Calculated properties

* thermal ALD of Rh on Rh(211) using Rh(acac)(CO)2 and B2H6, doses: 10 Pa for 2 s then 100 Pa for 10 s, with 5 s purges, acac: acetylacetonate: a mean-field microkinetic model on RPBE//rev-vdW-DF2 (worse than guessing on published processes) (remark: this model missed its lab check; every site acts as a step edge in the model; the precursor already loosens a ligand as it lands; the model has no sink for the precursor's carbon, so any that stays limits growth; saturation is unsure, as dense layers rebuild the surface; no growth of Rh, with solid B favoured; that may be false, as this functional puts deposition too far uphill) net Rh growth per cycle at 200 °C 0.00 atoms/nm²